Simulation summary

When the aqueous cleavage of the Ge-Si bond of Ge(SiH3)(OH)2-SiH3 (a cluster model of SiGe) by HF2⁻ (3 further explicit waters, etchant at 1 mol/L, an alternative to the lowest path found, direct path with no adduct) is calculated with PBE0-D3(BJ)/SMD//B3LYP-D4 (remark: this method missed its lab check; ωB97M-V's barriers for Ge and SiGe are far above those from measured etch rates), the overall free-energy barrier ΔG‡ (25 °C, largest climb from the reactants or any earlier minimum) is 135.3 kJ mol⁻¹.